Computed values

crystal  symmetry  system  method  remark  result
rhombohedral RbScTe2  #166  +0.5% uniaxial strain along [1-100]  DFT (r2SCAN)  -  strain energy 0.126 meV atom⁻¹; uniaxial stress σ (positive in tension) 0.234 GPa
trigonal CdZn4Te5  #156  +1% biaxial strain in the (0001) plane  r2SCAN+rVV10  -  strain energy 1.793 meV atom⁻¹; mean in-plane stress σ∥ (positive = tensile) 0.963 GPa
zinc-blende SiGe  F-43m  +1.2% biaxial strain in the (111) plane  PET-OMAD-S (machine-learned potential)  -  strain energy 3.373 meV atom⁻¹; mean in-plane stress σ∥ (positive = tensile) 2.038 GPa
MgZnTe2  P-4m2  +1% biaxial strain in the (100) plane  DFT (LDA)  -  strain energy 1.387 meV atom⁻¹; mean in-plane stress σ∥ (positive = tensile) 0.834 GPa
Cd3Zn2Se3STe  Cm  +1% uniaxial strain along [010]  rev-vdW-DF2  -  strain energy 0.422 meV atom⁻¹; uniaxial stress σ (positive in tension) 0.472 GPa
Ga5AlP2As4  R3  +2.4% uniaxial strain along [1-100]  GAM  -  strain energy 4.310 meV atom⁻¹; uniaxial stress σ (positive in tension) 2.568 GPa
tetragonal Sr3CaBr8  #139  +3% uniaxial strain along [001]  PET-MAD-S 1.6 (machine-learned potential)  -  strain energy 5.634 meV atom⁻¹; uniaxial stress σ (positive in tension) 1.823 GPa
rhombohedral SrPdH6  #166  -2.25% uniaxial strain along [0001]  MACE-MPA-0 (machine-learned potential)  -  strain energy 0.676 meV atom⁻¹; uniaxial stress σ (positive in tension) -0.926 GPa
Cs2HfCl4Br2  C2/m  +3% biaxial strain in the (100) plane, other dimensions held  PET-OMAD-S (machine-learned potential)  -  strain energy 3.947 meV atom⁻¹; mean in-plane stress σ∥ (positive = tensile) 0.575 GPa
TaInS2  P-6m2  +2.4% uniaxial strain along [0001]  DFT (PBEsol)  doubtful  strain energy 5.019 meV atom⁻¹
rhombohedral Zn2STe  #160  +1.8% shear strain between [0001] and [1-100]  DFT (r2SCAN)  -  strain energy 0.606 meV atom⁻¹; shearing stress 0.452 GPa
Mg2Cd2STe3  Cm  -2.4% biaxial strain in the (001) plane  PET-MAD-S 1.6 (machine-learned potential)  -  strain energy 6.052 meV atom⁻¹; mean in-plane stress σ∥ (positive = tensile) -1.296 GPa
chalcopyrite cadmium germanium phosphide  #122  -2% biaxial strain in the (110) plane  DFT (PBEsol)  -  strain energy 7.888 meV atom⁻¹; mean in-plane stress σ∥ (positive = tensile) -2.881 GPa
monoclinic bismuth dioxide  #15  -2.4% uniaxial strain along [100]  DFT (PBEsol)  -  strain energy 3.759 meV atom⁻¹; uniaxial stress σ (positive in tension) -3.574 GPa
YAgSeS  P3m1  -0.5% biaxial strain in the (0001) plane  DFT (r2SCAN)  -  strain energy 0.401 meV atom⁻¹; mean in-plane stress σ∥ (positive = tensile) -0.518 GPa
tetragonal Ga2BAs3  #119  +3% biaxial strain in the (001) plane, other dimensions held  DFT (r2SCAN)  -  strain energy 20.55 meV atom⁻¹; mean in-plane stress σ∥ (positive = tensile) 5.252 GPa